Simulation summary

1. hexagonal VMoS4 in No. 187: HISS largest on-site spin moment 1.132 μ_B
2. tetragonal HgBeS2 in No. 122: DD-RSH-CAM calculated min. direct gap 2.741 eV
3. Mg2NaInSe4 in Cm: SG4 formation enthalpy -0.9 eV atom⁻¹
4. monoclinic TiZrSe4 in No. 10: HSE06 hybrid DFT (remark: doubtful) calculated min. direct gap 0.627 eV
5. monoclinic NbTaSnO6 in No. 8: r2SCAN meta-GGA atomic volume 15 A^3/atom
6. trigonal Ga2CdPt2 in No. 164: r2SCAN meta-GGA softest optical mode frequency at q = 0 (negative if unstable) 77.24 1/cm
7. tetragonal PdMo8 in No. 139, in the Nb8Pd lattice: DFT-LDA density of electronic states g(E) within roughly 0.2 eV on either side of the Fermi level 1.076 states/eV per atom
8. TaCrN in P4/nmm, on the lattice of ZrCrN: r2SCAN meta-GGA (remark: without LO-TO splitting) highest-frequency Γ mode without LO–TO splitting 546 1/cm